First-principles data

Compound & Symmetry & Case & Theory & Remark & Result \\
\hline
CrP2O8 & C2/c & - & r2SCAN+U & without LO-TO splitting & highest-frequency Γ mode without LO–TO splitting 1114 1/cm \\
Ga2Ti2O7 & P21/c & electrons & HSE06 + SOC & - & absolute Seebeck coefficient S(T = 900 K) at doping level N = 1e+18 cm⁻³ -812 uV/K; absolute Seebeck coefficient S(T = 900 K) at doping level N = 1e+19 cm⁻³ -614 uV/K; absolute Seebeck coefficient S(T = 900 K) at doping level N = 1e+20 cm⁻³ -415 uV/K; absolute Seebeck coefficient S(T = 900 K) at doping level N = 1e+21 cm⁻³ -215 uV/K \\
delta-GeS2 & I41/acd & electrons & r2SCAN + SOC & - & absolute Seebeck coefficient S(T = 300 K) at doping level N = 1e+18 cm⁻³ -491 uV/K; absolute Seebeck coefficient S(T = 300 K) at doping level N = 1e+19 cm⁻³ -295 uV/K; absolute Seebeck coefficient S(T = 300 K) at doping level N = 1e+20 cm⁻³ -122 uV/K; absolute Seebeck coefficient S(T = 300 K) at doping level N = 1e+21 cm⁻³ -55 uV/K \\
silver phosphate & R3c, #161 & - & r²SCAN & without LO-TO splitting & highest-frequency Γ mode without LO–TO splitting 1001 1/cm \\
LaCoAl4 & Pmma, #51 & electron transport & r2SCAN + SOC & The undoped crystal's own electrons and holes change the coefficient by 10 μV/K or more up to 10²¹ per cm³ at 300 K, up to 10²¹ at 600 K and up to 10²¹ at 900 K, and the second set's often at heavier doping and lower temperature too. Those values hang on the overlap, and on giving electrons and holes the same relaxation time. HSE06 gives these bands no gap & absolute Seebeck coefficient S(T = 300 K) at doping level N = 1e+18 cm⁻³ -5 uV/K; absolute Seebeck coefficient S(T = 300 K) at doping level N = 1e+19 cm⁻³ -6 uV/K; absolute Seebeck coefficient S(T = 300 K) at doping level N = 1e+20 cm⁻³ -9 uV/K; absolute Seebeck coefficient S(T = 300 K) at doping level N = 1e+21 cm⁻³ -31 uV/K \\
half-Heusler HfIrSb & - & - & r²SCAN & - & largest linear electro-optic coefficient 1.77 pm/V; largest product of the cubed refractive index and the Pockels coefficient 95.5 pm/V; max. EO figure of merit n³r/εr (εr parallel to the field) 4.76 pm/V; index of refraction 3.781 \\
alpha-sodium monouranate & - & calculated at 300 K & r²SCAN & - & median group velocity of heat-carrying phonons along the direction of lowest thermal conductivity 1.9 km s⁻¹; κ-weighted median phonon lifetime for transport along the least conductive direction 8.0 ps \\
Li7TaO6 & R3, #146 & electron transport & r2SCAN + SOC & The electrons are so heavy that they may hop rather than move in bands, which the calculation assumes & absolute Seebeck coefficient S(T = 600 K) at doping level N = 1e+18 cm⁻³ -839 uV/K; absolute Seebeck coefficient S(T = 600 K) at doping level N = 1e+19 cm⁻³ -641 uV/K; absolute Seebeck coefficient S(T = 600 K) at doping level N = 1e+20 cm⁻³ -442 uV/K; absolute Seebeck coefficient S(T = 600 K) at doping level N = 1e+21 cm⁻³ -241 uV/K \\
Ag6Mo2O7ClF3 & P3m1 & electrons & HSE06 + SOC & - & absolute Seebeck coefficient S(T = 300 K) at doping level N = 1e+18 cm⁻³ -486 uV/K; absolute Seebeck coefficient S(T = 300 K) at doping level N = 1e+19 cm⁻³ -291 uV/K; absolute Seebeck coefficient S(T = 300 K) at doping level N = 1e+20 cm⁻³ -119 uV/K; absolute Seebeck coefficient S(T = 300 K) at doping level N = 1e+21 cm⁻³ -22 uV/K \\
CuPt-ordered InGaAs2 & R3m & at 600 K & r2SCAN+rVV10 & - & frequency at 50% cumulative lattice thermal conductivity for 100 nm grains 60 1/cm; frequency at 90% cumulative lattice thermal conductivity for 100 nm grains 133 1/cm \\
NaMgBO3 & C2/c & - & r²SCAN & - & mean phonon frequency ⟨ω⟩ for Na atoms 182 1/cm; mean phonon frequency ⟨ω⟩ for Mg atoms 332 1/cm; mean phonon frequency ⟨ω⟩ for B atoms 918 1/cm; mean phonon frequency ⟨ω⟩ for O atoms 478 1/cm \\
Zr2Pd2AlSb & I-42d & - & r²SCAN & - & mean LO phonon frequency ωLO 27 meV \\